Formula & Symmetry & System & Method & Remark & Result \\
\hline
Ba3P4 & #43 & - & r2SCAN & - & net magnetic moment 0.00 μB/atom \\
ScNi2Si2 & #139 & - & r2SCAN & - & bulk modulus 155 GPa \\
Bi4MgTe7 & P-3m1 & - & HSE06 & - & theoretical least direct gap 0.98 eV \\
ordered CuTe0.5S0.5 & #115 & - & r2SCAN+rVV10 & - & volume 20.4 Å³/atom \\
BaTiF6 & R-3m & - & r2SCAN+U+rVV10 & - & hole mass in the lightest direction 2.38 mₑ; hole mass in the heaviest direction 10.53 mₑ; distance from the holes' edge to the other spin's 0.00 eV; holes' distance to the next band at their edge 0.47 eV \\
ullmannite-type PdSbSe & - & - & Eliashberg theory (on r2SCAN's linear response, with PBEsol's spin-orbit correction) & - & Sommerfeld coefficient γ in r2SCAN, with any correction for spin-orbit coupling 5.53 mJ/(mol K²); superconducting temperature by anisotropic Eliashberg theory in r2SCAN, with any correction for spin-orbit coupling 0.6 K; electron-phonon coupling λ in r2SCAN, with any correction for spin-orbit coupling 0.43; superconducting temperature by isotropic Eliashberg theory in r2SCAN, with any correction for spin-orbit coupling 0.4 K; London penetration depth without defects in r2SCAN, with any correction for spin-orbit coupling 82 nm; coherence length without defects in r2SCAN, with any correction for spin-orbit coupling 787 nm \\
strontium gallate & #173 & - & r2SCAN & - & lattice thermal conductivity along a at 300 K by the Boltzmann equation in r2SCAN 1.05 W/(m K); lattice thermal conductivity along b at 300 K by the Boltzmann equation in r2SCAN 1.05 W/(m K); lattice thermal conductivity along c at 300 K by the Boltzmann equation in r2SCAN 1.12 W/(m K); free path beyond which half of the heat is carried at 300 K by the Boltzmann equation in r2SCAN 7.7 nm; mean lattice thermal conductivity with one isotope of each element at 300 K by the Boltzmann equation in r2SCAN 1.08 W/(m K); share of the heat-carrying phonons' scattering that is by four-phonon collisions at 300 K by the Boltzmann equation in r2SCAN 15.9 % \\
silver sulphide & #63 & - & PBEsol, with HSE06's band energies & - & acoustic phonons' share of the electrons' resistance, to the nearest 5% 0.00 %; momentum relaxation time of electrons 34 fs; electron mobility from full matrix elements, along the best axis 130 cm²/(V s); size of the Seebeck coefficient with 10¹⁸ electrons per cm³, by that model 410 μV/K; electrons' density-of-states mass on HSE06's bands 0.72 mₑ; weighted electron mobility, the mobility times the density-of-states mass to the power 3/2 66 cm²/(V s) \\
LiCuO & #139 & - & r2SCAN+U+rVV10 & - & net magnetic moment 0.00 μB/atom \\
Er5Rh2O12 & C2/m & - & r2SCAN & - & density 8.52 g/cm³; energy above competing phases 4 meV/atom \\
MgSb4Se7 & P-3m1 & - & HSE06 & - & theoretical band gap 0.51 eV \\
LaCdGa & #194 & - & r2SCAN & - & volume 25.7 Å³/atom \\
Y2Ge5 & #59 & wavelength: 633, thickness: 10 & r2SCAN, for the best-conducting or the mean polarisation & above a zero of ε1 at 3.15 eV that is too damped to count & energy of the lowest plasmon for the best-conducting or the mean polarisation 16.31 eV \\
CrB-type yttrium monosilicide & - & - & r2SCAN & - & phonon-limited resistivity at 300 K along the best direction 11.55 μΩ cm \\
NiHf2N2 & #164 & - & r2SCAN & - & volume 14.2 Å³/atom \\
BiTa2O6F & #74 & - & HSE06 with spin-orbit coupling where it matters, at 300 K & - & density-of-states mass of the electrons in HSE06 0.79 mₑ \\
CaIr4Si3 & P4/mmm & (001) surface & r2SCAN & - & surface energy 1.45 J/m2 \\
CaMnF6 & R-3 & - & HSE06 & - & theoretical band gap 5.58 eV \\
BeSiP2 & I-42d & - & PBEsol, with HSE06's band energies & - & weighted electron mobility, the mobility times the density-of-states mass to the power 3/2 450 cm²/(V s); weighted hole mobility, the mobility times the density-of-states mass to the power 3/2 360 cm²/(V s); hole mobility in the basal plane, where the crystal is tetragonal, trigonal or hexagonal 320 cm²/(V s); electron mobility along c, where the crystal is tetragonal, trigonal or hexagonal 540 cm²/(V s); ambipolar mobility 407.3 cm²/(V s) \\
CuZn2AlTe4 & #121 & - & HSE06+D3 & - & theoretical band gap 2.41 eV \\
chromium(III) telluride & #163 & - & r2SCAN+DMFT at 600 K with a fixed double counting & - & resistivity's change with a tenth of the assumed scattering rate 39 %; paramagnet's electronic thermal conductivity at 600 K by DMFT 3.8 W/(m K) \\
Fe5B3 & I4/mcm & - & r2SCAN & - & net magnetic moment 1.45 μB/atom \\
Y2ZnTe & #166 & - & optB86b-vdW & - & volume 26.8 Å³/atom \\
BiSb2Te4 & #166 & - & r2SCAN & - & spin polarisation of the current, negative for the minority spin 0.00 %; lowest plasma frequency of any direction 3.66 eV; highest plasma frequency of any direction 5.44 eV; resistivity times mean free path 17.3 10⁻¹⁶ Ω m²; resistivity times mean free path, along the best axis 14.7 10⁻¹⁶ Ω m²; resistivity times mean free path, along the worst axis 26.6 10⁻¹⁶ Ω m² \\